With r2SCAN+rVV10, we obtain for trigonal InNpSnCl6 [P-31c] a local magnetic moment on Np of 3.69 μ_B.

With r²SCAN, we obtain for Gd3CoNi [C2/m] a local magnetic moment on Co of -1.43 μ_B and a local magnetic moment on Ni of -0.16 μ_B.

Calculations on Rb3La3NpO8 [R-3m] with r2SCAN+U yield a local magnetic moment on Np of 2.63 μ_B.

Calculations on monoclinic AgMnTe2 [P21/m] with r2SCAN+rVV10 yield a local magnetic moment on Mn of 4.14 μ_B.

With r2SCAN+rVV10, we obtain for rhombohedral GdI2 [R3m] a local magnetic moment on Gd of 7.41 μ_B.

With r²SCAN, we obtain for tetragonal Ba4AgAu [P4/mmm] a local magnetic moment on Ag of -0.05 μ_B and a local magnetic moment on Au of 0.12 μ_B.

With r²SCAN, we obtain for rhombohedral EuAl2As2O7 [R32] a local magnetic moment on Eu of 6.80 μ_B.

Calculations on C2H2Cl2Cu2N3 [Pnna] with r2SCAN+rVV10 yield a local magnetic moment on Cl of 0.08 μ_B.

With r2SCAN+rVV10, we obtain for monoclinic Tl2BaPuCl8 [P2/m] a local magnetic moment on Pu of 4.02 μ_B.

With r2SCAN+rVV10, we obtain for Tl4CePu3S8 [R-3m] a local magnetic moment on Ce of 0.98 μ_B and a local magnetic moment on Pu of 4.74 μ_B.

Calculations on rhombohedral NiPt(BO3)2 [R-3] with r2SCAN+U yield a local magnetic moment on Ni of 1.73 μ_B.

Calculations on monoclinic Sr2PuCl8 [C2/m] with r2SCAN+rVV10 yield a local magnetic moment on Pu of 3.81 μ_B.